First-principles data

When cubic LiGa$_{2}$Ge [Fm$\bar{3}$m] is calculated with PBEsol (remark: doubtful), the mean Fermi velocity is 7.005 10⁵ m/s.
When hexagonal titanium monoselenide (TiSe) [P$\bar{6}$m2] is calculated with r²SCAN, the mean Fermi velocity is 2.402 10⁵ m/s.
When cubic WRe [Pm$\bar{3}$m] is calculated with AM05 (remark: doubtful), the mean Fermi velocity is 6.009 10⁵ m/s.
When cubic NiMo [Pm$\bar{3}$m] is calculated with PBEsol (remark: doubtful), the mean Fermi velocity is 3.278 10⁵ m/s.
We ran r²SCAN on hexagonal nickel(II) telluride (NiTe) [P6$_{3}$/mmc] (in the PdTe lattice) and found that its mean Fermi velocity is 4.278 10⁵ m/s, its spin polarisation near the Fermi level is -3.66 % and its largest spin moment on one atom is 0.151 μB.
We ran PBEsol on orthorhombic AgCuSn$_{2}$ [Pmm2] (remark: doubtful) and found that its mean Fermi velocity is 9.265 10⁵ m/s.
When hexagonal AgGa [P$\bar{6}$m2] is calculated with PBEsol, the mean Fermi velocity is 11.72 10⁵ m/s, the Drude plasma energy (mean over directions) is 7.689 eV, the Drude plasma energy (in the basal plane) is 7.624 eV, the Drude plasma energy (along c) is 7.819 eV, the resistivity times mean free path, ρλ (mean over directions) is 10.43 10⁻¹⁶ Ω m² and the resistivity times mean free path, ρλ (in the basal plane) is 10.54 10⁻¹⁶ Ω m².
We ran PBE on hexagonal close-packed zirconium (remark: doubtful) and found that its mean Fermi velocity is 3.035 10⁵ m/s.
When tetragonal Ta$_{2}$WIr [P4/mmm] is calculated with PBEsol (remark: doubtful), the mean Fermi velocity is 4.457 10⁵ m/s.
We ran r²SCAN on SrSi [Cmcm] (remark: doubtful) and found that its mean Fermi velocity is 3.677 10⁵ m/s.
When hexagonal LiIr [P$\bar{6}$m2] is calculated with vdW-DF-cx (remark: doubtful), the mean Fermi velocity is 5.029 10⁵ m/s.
We ran PBE on hcp Re [P63/mmc] (-1.2% biaxial strain in the (0001) plane) (remark: doubtful) and found that its mean Fermi velocity is 5.361 10⁵ m/s.